First-principles data

At the DFT-PBEsol level, Mo1 N2 Nb1 [P-6m2, #187] (remark: without LO-TO splitting) shows a highest Γ-point phonon frequency of 645 cm^-1. At the PBE+D3 level, a sheet of SnO shows a VBM depth below vacuum of 5.47 eV. According to DFT-HSE06, Ge1 Mg2 O6 Ti1 [R3, #146] (remark: doubtful: it includes the strain energy of another functional's geometry) has a mixing enthalpy with respect to R32 MgGeO3 and R32 MgTiO3 of 4.716 meV/atom. At the DFT (LDA) level, a sheet of GeSb2Se4 [R3m] (1 layer) (remark: doubtful: the gap is so narrow that the bands may be crossed or inverted) shows a calculated band-gap energy of 0.10 eV.